Calculated properties

AuCoF6 (No. 2); r²SCAN+rVV10; unit cell dimension a 4.854 Å; b 4.951 Å; c-axis length 5.340 Å; crystal density 5.900 g/cm³; ⟨dNN⟩ 1.874 Å; average layer-to-layer distance 4.017 Å
MgAs2O6 (No. 162); PBEsol; conduction-band effective mass 0.35 m_0
Nb4C2SiGe (P-6m2), (11-20) surface, 8.0 Å film; HSE06 (remark: doubtful: it includes the strain energy of another functional's geometry); E_surf 2.59 J m-2
Sr6Zn5Al (No. 10), Pb replacing Al, on 1 of 4 sublattice sites; SOGGA; density of states within about 0.4 eV of the Fermi energy 0.683 states/eV per atom
ScIn2Se4 (No. 166), sheet, 2L; r²SCAN+D3(BJ); density of states within about 0.2 eV of the Fermi energy 0.520 states/eV per atom
PbCdBr2I2 (No. 12), sheet, layer number N = 1; PBEsol+D3(BJ) (remark: doubtful); conduction-band effective mass 1.73 m_0
WPt4 (No. 87), (110)-oriented surface, 8.8 Å thick film; MGGAC; density of states within about 0.2 eV of the Fermi energy 0.784 states/eV per atom
ZrNi2Si2 (I4/mmm), Pd substituting for Zr, 1 in 5; r²SCAN+rVV10; density of states within about 0.4 eV of the Fermi energy 0.550 states/eV per atom
TiIrCo6 (No. 123), Ag replacing Ir, on 1 of 4 sublattice sites; PBEsol; unit cell dimension a 3.538 Å; c-axis length 7.184 Å; average of the 12 shortest interatomic distances from the doping site 2.547 Å; relative change in volume per atom 1.790 %
Mg5CuNi2O8 (P4/mmm), neutral O vacancy (next to 2 Cu and 4 Mg), 32-atom cell; r2SCAN; density of states within about 0.4 eV of the Fermi energy 0.098 states/eV per atom; DOS spin polarization near EF -10.79 %; total magnetic moment per cell 7.565 μ_B; maximum local spin moment 1.662 μ_B
WCr5 (No. 12); optPBE-vdW (remark: doubtful: it includes the strain energy of another functional's geometry); ΔEf 0.06 eV per atom
Ca4PdIn (C2/c), (001) surface, 11.2 Å film; PBEsol; density of states within about 0.2 eV of the Fermi energy 0.658 states/eV per atom